First-principles data

Crystal & Space group & System & Method & Remark & Result \\
\hline
Zr in place of one Si atom 4.2 Å below the Si-terminated TaSi2(10-12) surface & - & - & r2SCAN+rVV10 on rescaled rev-vdW-DF2 geometries & the same calculation in rev-vdW-DF2 missed its lab check on pure metals & substitutional formation energy E$_{form}$ (Zr supplied by solid zirconium, Si removed to solid silicon) 1.86 eV \\
monoclinic ZrO2 & P21/c & Mo on Zr's site, charge +1, spin 1/2, about C1 symmetry, nucleus: Zr with 7 O at 2.03 to 2.28 Å, 3.32 Å from the atom with the most spin & HSE06 & hardly checked against measurements for such a metal; the isotropic part lacks core polarization & axial hyperfine parameter b of ⁹¹Zr (defined by A∥ = a + 2b) -0.61 MHz \\
HfO$_{2}$($\bar{1}$11) (monoclinic, hydroxylated, 2.3 terminal OH nm⁻² + 2.3 bridging OH nm⁻²) & - & surface Hf atom (bonded to 6 O, and to O of the adsorbate; 2.0 Å below the adsorbate-free surface's top heavy atom) beside reacted COS (turned into CHO2S (with OH from the slab, on Hf)), surface concentration Γ = 0.76 nm⁻² & HSE06 ΔSCF on r2SCAN+rVV10 geometries & its lab check passed, but had no case like this; its calibration, in a metal, may not carry over; other products may be lower; less sure for a transition metal in a compound & E$_{B}$(Hf 4f7/2) (adsorbate-free surface E$_{vac}$ = 0, calibrated to one experimental line) 21.51 eV \\
Ir_3 supported on CH$_{3}$-passivated Si(111), every top-layer Si atom capped by a single CH$_{3}$ & - & - & r2SCAN+rVV10 & this method missed its lab check; reactions weren't searched for, so a lower one may exist & energy of the surface-bond-breaking configuration relative to the lowest-energy intact configuration -9.90 eV \\
a single Nb adatom on bare TaC(100) & - & - & r2SCAN+rVV10 & - & closest C separation at the energetically most favourable adsorption site 1.93 Å; z$_{ad}$ − z$_{top}$(clean) at the lowest-energy site 1.83 Å; Bader charge at the most stable site 0.40 e; abs(m$_{s}$) of the adatom from Hirshfeld partitioning, lowest-energy adsorption site 0.00 μB \\
MgO & Fm-3m & N on O's site next to N on O's site, charge +3, spin 1/2, about C2v symmetry, nucleus: O with 6 Mg at 2.09 to 2.12 Å, 2.83 Å from the atom with the most spin & HSE06 & - & ¹⁷O A-tensor eigenvalue of smallest magnitude 0.50 MHz; ¹⁷O A-tensor eigenvalue of intermediate magnitude 0.70 MHz; largest-magnitude principal value of the ¹⁷O hyperfine tensor 0.93 MHz; A$_{iso}$^core(¹⁷O) -0.09 MHz \\
vacuum-separated Hf$_{0.5}$Zr$_{0.5}$O$_{2}$ ($\bar{1}$11) slab containing 6 cation layers and constructed from the monoclinic structure (space group P21/c) & - & Hf and Zr in alternate planes, with 2 H2O taken up on each face, doped with 2 La for Hf and 1 O vacancy per 44 Å² cell, dopants in the second cation layer at the face with the higher vacuum level before doping & one-shot HSE06 on r2SCAN+rVV10 orbitals and geometries & not checked against measurements; sensitive to the arrangement of H; the k-mesh can miss a band edge & ionisation energy at the face with the higher vacuum level before doping 7.23 eV; ionisation energy at the face with the lower vacuum level before doping 7.27 eV; electron affinity on the side that had the higher vacuum level in the undoped film 1.84 eV; electron affinity on the side that had the lower vacuum level in the undoped film 1.88 eV; computed energy gap (counting any surface states) 5.39 eV \\
O vacancy in the near-interface region of amorphous HfO$_{2}$ on a single WSe$_{2}$ layer & - & a-HfO$_{2}$ side, 4.6 Å from interface 1, site with 4 Hf nearest neighbors & HSE06+D3(BJ) & one site in one model; a metastable level; this method missed its lab check & vertical 0 → +1 transition level above the valence band maximum of monolayer WSe$_{2}$ 0.57 eV; E$_{relax}$ after vertical transition (0 → +1) 0.98 eV; mass-weighted displacement ΔQ between charge states +1 and 0 4.0 amu^½ Å \\
clean (111) surface of platinum & - & Si atom (bonded to 3 C and Cl) of intact adsorbed SiMe3Cl, surface concentration Γ = 0.94 nm⁻² & PBEsol ΔSCF on r2SCAN+rVV10 geometries & not checked against measurements; at best metastable, as a reacted form is lower & Si 2p3/2 core-level shift relative to Si bonded to 3 C and Cl in gas-phase SiMe3Cl (adsorbate-free surface's work function added) -0.49 eV \\
alpha-GaN & - & nitrogen-site fluorine next to gallium-site boron, charge +1, spin 1/2, about C1 symmetry, nucleus: N with 4 Ga at 1.93 to 1.95 Å, 1.95 Å from the atom with the most spin & HSE06 & this charge is never the stable one & nitrogen-14 hyperfine interaction tensor eigenvalue closest to zero 31.8 MHz; ¹⁴N principal hyperfine coupling constant (middle by magnitude) 31.9 MHz; ¹⁴N hyperfine A-tensor eigenvalue with the largest absolute value 41.2 MHz; core-polarization contribution to the ¹⁴N isotropic hyperfine coupling constant -2.49 MHz \\
amorphous In-Ga-Zn oxide (In:Ga:Zn = 10:1:1) & - & random O atom, defect-free & r2SCAN with a full core hole & such values missed their lab check; a learned potential made the glass & centre of gravity of the oxygen K-edge X-ray absorption from 528 to 548 eV, with 1 eV broadening and the energy scale set by the measured ZnO peak, largest of 56 site values 538.85 eV; O K-edge centroid scatter (1σ, 56 sites) 0.24 eV; O K-edge XAS centroid (528–548 eV, 1 eV broadening, calibrated to the measured ZnO peak), averaged over the 5 sites bonded to 2 In and 1 Ga 538.33 eV; O K-edge XAS centroid (528–548 eV, 1 eV broadening, calibrated to the measured ZnO peak), averaged over the 3 sites bonded to 2 In and 1 Zn 538.53 eV; O K-edge XAS centroid (528–548 eV, 1 eV broadening, calibrated to the measured ZnO peak, averaged over the 14 O sites bonded to 3 In) 538.27 eV; O K-edge XAS centroid (528–548 eV, 1 eV broadening, calibrated to the measured ZnO peak), averaged over the 7 sites bonded to 3 In and 1 Ga 538.44 eV \\
Ti(OH)$_{2}$Br$_{2}$ + H$_{2}$O → Ti(OH)$_{3}$Br + HBr (gas-phase protonolysis) & - & - & ωB97X-D3(BJ) & - & activation entropy at 298 K and 1 bar relative to the separated reactants on the singlet surface -148.2 J/(mol K); ZPVE term in the enthalpy barrier for the singlet channel with respect to infinitely separated reactants -5.3 kJ/mol \\
clean (0001) surface of ruthenium & - & band of the bend of CH bonded to two C and Ru (mixed with the bend of CH bonded to two C; skeletal bend at CH bonded to two C and Ru; the 5th highest in wavenumber of 6 such; 2 modes per cell) at the reacting site before the step C5H5* + H* → CpH (earlier: CpH dissociates at a bond to H), supercell cross-section 1.0 nm² & r2SCAN+rVV10 & - & proportion of the band due to the named motion 55 % \\
adsorbed SiCl$_{4}$ → adsorbed SiCl$_{3}$ + adsorbed Cl on Co/Si-terminated CoSi(100) bearing 2.6 acac ligands per nm² & - & 1.56 nm² cell, acac: acetylacetonate & rev-vdW-DF2 & - & breaking Si-Cl bond distance at the TS 2.92 Å; imaginary frequency of the transition state (magnitude, rigid slab) 12 cm^-1; transition-state net Bader charge of the adsorbate -1.05 e; ZPE difference between transition state and initial state -0.06 eV \\
a-In–Ga–Zn–O with cation ratio In:Ga:Zn = 3:1:2 & - & Zn atom (bonded to 4 O; 3.93 Å from the defect) at interstitial H (charge +1; as a hydroxyl; nearest metals In at 2.4 Å, In at 2.4 Å, Ga at 2.4 Å, Zn at 2.6 Å and Zn at 3.2 Å) & r2SCAN & not checked against measurements; a learned potential made the glass; without the cell's charged background, about 0.2 eV higher per unit of positive charge; with the core hole its sign may differ & initial-state chemical shift of the Zn 1s binding energy from its mean in the defect-free film 0.30 eV; initial-state contribution to the Zn 1s binding energy shift, referenced to the same atom with no defect present 0.04 eV \\
O-site F dopant in amorphous InGaZnO (In/Ga/Zn = 1/3/6) & - & fourfold O site in the pristine host, with Ga at 1.93 Å and Zn at 1.96, 1.99 and 2.05 Å & HSE06 & a learned potential made the glass; not checked against measurements; one site in one model; one of its charges may have a lower form; includes a lasting rearrangement of the glass & transition level ε(1+/1−) measured down from the CBM -1.07 eV \\